Calculated properties

DD-PBE0 on HSE06 geometries run on 4H-SiC (space group P63mc), C(i)-Mg(Si) pair, 4H polytype, charge -1, spin 1/2, on the quasi-cubic site of Si, about Cs symmetry, nucleus: Si with 4 C at 1.78 to 1.87 Å, 1.78 Å from the atom with the most spin, mean of 2 alike (remark: the isotropic part lacks core polarization) finished: isotropic ²⁹Si hyperfine coupling a = -88.7 MHz, axial ²⁹Si hyperfine coupling b (A∥ = a + 2b) = -11.0 MHz
r2SCAN on HSE06 geometries run on Si, Te(Si)-Sn(Si) pair, charge +1, spin 1/2, about C3v symmetry, nucleus: Si with 4 Si at 2.35 to 2.36 Å, 4.49 Å from the atom with the most spin, mean of 3 alike (remark: probably depends on the cell's size; the isotropic part lacks core polarization) finished: isotropic ²⁹Si hyperfine coupling a = -13.4 MHz, axial ²⁹Si hyperfine coupling b (A∥ = a + 2b) = -0.15 MHz